DFT results

| compound | space group | case | functional | remark | result |
|---|---|---|---|---|---|
| bare Cu(111) | - | reaction Ru(tmm)(CO)3 → Ru(tmm)(CO)2* + CO* (Ru(tmm)(CO)3 = tricarbonyl(trimethylenemethane)ruthenium) at a full inhibitor layer of pivalic acid (bound by tBuCOOH → C5H9O2* + ½ H2; 3.4 per nm²), less one molecule per cell,, 1.48 nm² cell | r2SCAN+rVV10 | not checked against measurements; the inhibitors move aside, over an unknown barrier | reaction energy from the separated reactants to the adsorbed products -1.28 eV |
| gaseous GaH3(CO) | - | name: carbonyltrihydridogallium | binary-encounter-Bethe (BEB) theory on Hartree-Fock orbitals with an ωB97M-V threshold | not checked against measurements | total ionization cross section at an incident electron energy of 12 eV 0.327 Å²; total ionization cross section at an incident electron energy of 15 eV 1.16 Å²; total ionization cross section at an incident electron energy of 20 eV 2.52 Å²; total ionization cross section at an incident electron energy of 30 eV 4.65 Å²; total ionization cross section at an incident electron energy of 50 eV 6.41 Å²; total ionization cross section at an incident electron energy of 70 eV 6.84 Å² |
| BH2Cl* on Rh(211) | - | - | detailed balance with unit sticking on rev-vdW-DF2 | this method missed its lab check on binding energies | log₁₀ of the desorption rate coefficient in s⁻¹ at 200 °C -10.0; log₁₀ of the desorption rate coefficient in s⁻¹ at 300 °C -5.3; log₁₀ of the desorption rate coefficient in s⁻¹ at 400 °C -2.0 |
| Al2 Ti1 | Cmmm, No. 65 | exchange of a host Al atom with a neighboring Al vacancy, Al(2d) → Al(4j), jump distance 2.86 Å, fractional displacement (0.5, -0.17, 0), cell with a < b | PBEsol + a wind-force scattering model | the same calculation in r2SCAN missed its lab check; the scattering model may not suit this case; its sign is often wrong in transition metals | K (= Z*w·ρ, j ∥ jump direction, negative along the electron flow) -62 μΩ-cm |
| HfO2 (amorphous, 6.7 surface OH per nm²) | - | F atom (bonded to W, and to Hf of the surface) of intact adsorbed WF6, surface coverage 0.84 nm⁻² | HSE06 ΔSCF on r2SCAN+rVV10 geometries | its lab check passed, but had no case like this; one small patch, and a learned potential made the glass; partly dissociated, with a bond stretched by over 18%; a bond of the surface opens | F 1s binding energy (referenced to the vacuum level of the adsorbate-free surface, calibrated to one measured line) 689.36 eV |
| a-SiCN:H (39 at.% H, Si36N22C28H54) | - | reaction Si-CH3 + HCl → Si-Cl + CH4 of one molecule with one Si-CH3 bond, single site chosen for a low-energy transition state: bond length 1.87 Å, Si under attack with 1 N and 3 C neighbors, departing C with 3 H and 1 Si neighbors and angles to the bond of 111°, 111° and 112° | PBE0-D3(BJ) on r2SCAN+rVV10 geometries | not checked against measurements; the glass is a bond-switching model | energy of the molecular precursor state relative to the gas-phase molecule plus the empty glass -0.27 eV |
| α-cristobalite SiO2(101) with 4.9 single silanols per nm² | - | etch step (*O)3Si(SH) + HCl(g) → (*O)3SiCl + H2S(g) (HCl replacing SH), 1.63 nm² cell | RPBE//r2SCAN+rVV10 | r2SCAN+rVV10 missed its lab check on barriers; a higher saddle may lie on the way; a lower path may exist; the saddle covers only a later part of the step | E(TS) − E(adsorbed reactants) 1.44 eV; ΔE‡ measured from the separated reactants 1.28 eV; maximum energy increase from any state to any later state along the reaction path, counting desorption 1.44 eV |
| As1 Ta1 | I4_1md, No. 109 | isolated [100] nanowire with a diameter of 1.64 nm, made, 42 atoms per unit cell, composition Ta21As21 | PBEsol on rescaled r2SCAN geometries | partly reconstructed from the ideal cut; functionals differ widely on its moments; its moments gain little, and may vanish with more k-points | N(EF) 0.546 states/(eV atom) |
| Zr/1H-MoS2 free-standing monolayer with a four-S vacancy cluster made of two adjacent empty columns (one Zr atom) | - | - | HSE06+rVV10 on r2SCAN+rVV10 geometries | not checked against measurements; a trap on the path costs more to leave; assumes that the spin changes freely; leaving the opening costs more | Eb for penetration through the sheet, from the landing site 2.17 eV |
| Ni(EtCp)2 adsorbed on Al/Ni-terminated NiAl(110) precovered with 12.2 Al per nm² | - | in-plane cell area 1.64 nm² | optB88-vdW//rev-vdW-DF2 | the same calculation in rev-vdW-DF2 missed its lab check on clean surfaces | binding energy to the surface (negative if bound) -1.70 eV |
| gaseous WS2 | - | name: tungsten disulfide | B2GP-PLYP-D3(BJ)//ωB97X-D3(BJ) | not checked against measurements; spin-contaminated | vertical detachment energy of the anion 2.95 eV |
| the reaction SiH2N(C(CH3)(NCH(CH3)2))(CH(CH3)2)* → SiHN(C(CH3)(NCH(CH3)2))(CH(CH3)2)* + H* on Si-terminated CoSi2(111) | - | - | optB88-vdW//rev-vdW-DF2 | the same calculation in rev-vdW-DF2 missed its lab check | forward activation barrier from the adsorbed reactant 0.61 eV |